Simulation summary

amorphous InGaZnO4 cooled from the melt at 270 K/ps, Ga atom (bonded to 5 O at 1.81 to 2.12 Å), sample 5, generated by quenching, no defect introduced / r2SCAN (remark: such values missed their lab check; a learned potential made the glass) / C_Q (e²qQ/h) of ⁷¹Ga -22.3 MHz / asymmetry parameter of the nuclear quadrupole interaction 0.15